compound  system  functional  remark  photon energy at which the O K-edge absorption cross section first reaches 0.25 Mb [eV]  O K-edge absorption centroid position in the 528–548 eV window [eV]  1st peak energy in O K-XANES (of 3 peaks) [eV]  energy of the 2nd of 3 maxima in the oxygen K-edge X-ray absorption spectrum [eV]  energy of the 3rd of 3 peaks in the O K-edge XAS spectrum [eV]
amorphous InZnO_x (In/Zn = 1/1)  O atom (neighbours Zn at 2.02 Å (which has 3 O), Zn at 2.03 Å (5 O), In at 2.06 Å (5 O), In at 2.15 Å (5 O); 2.67 Å from the defect) at an O vacancy (charge 0; the missing O was bonded to 3 In and 1 Zn; nearest metals Zn at 1.8 Å, In at 2.0 Å, In at 2.5 Å, In at 2.7 Å and Zn at 2.8 Å), broadening = 1 eV, energy calibrated to expt. ZnO peak  r2SCAN with a full core hole  such values missed their lab check; a learned potential made the glass  531.65  538.60  533.4  535.3  538.5